Computed values

missing O atom with N added, near the boundary of amorphous HfO2 on amorphous In3GaZn2O8 (d_int = 0.5 Å (in a-In3GaZn2O8, from interface #2)) was studied in HSE06 (remark: one site in one model; a metastable level; the glass itself may hold the carrier; includes a wider rearrangement of the stack; this method missed its lab check), where its 0/-1 trap level above the valence band edge of amorphous In3GaZn2O8 equals 2.05 eV.
missing In atom with H added, near the boundary of amorphous Al2O3 on amorphous In3GaZn2O8 (d_int = 2.3 Å (in a-In3GaZn2O8, from interface #1)) was studied in HSE06 (remark: one site in one model; the glass itself may hold the carrier; the passivant doesn't stay bonded at the defect; this method missed its lab check), where its +1/0 trap level above the valence band edge of amorphous In3GaZn2O8 equals 1.29 eV.